DFT results

At the PBE level, Ca$_2$BC$_2$ (space group I4/mmm) shows a formation energy per atom of -0.03 eV atom⁻¹. At the r2SCAN level, LiAlH$_4$ (space group C222$_1$) shows a shear modulus G of 3.6 GPa and a Young's modulus E of 9 GPa. According to r2SCANh, VOF (space group Pmn2$_1$) has a volume per atom of 10.9 Å3/atom. At the r2SCAN level, TbCu4Au (space group F-43m) shows a mass per unit volume of 11.50 g/cm^3, an E$_{hull}$ (compound itself excluded from the hull) of -17 meV per atom and a N(E$_F$) of 0.53 per eV per atom. At the r2SCAN level, LiBS$_2$ (space group I-42d) shows a calculated energy band gap of 2.82 eV. According to r2SCAN, CsIn$_5$S$_8$ (space group C2/m) has a formation energy per atom of -0.90 eV atom⁻¹. According to r2SCAN+rVV10, NiPoI$_6$ (space group R3) has a largest atomic magnetic moment of 1.44 μB, a J$_s$ of 0.00 T and a magnetic energy difference ΔE = E$_{other}$ − E$_{FM}$ (lowest-energy other order) of -1 meV per magnetic atom. At the r2SCAN+U level, MgFe$_2$F$_6$ (space group Cmmm) shows a formation energy per atom of -2.96 eV atom⁻¹.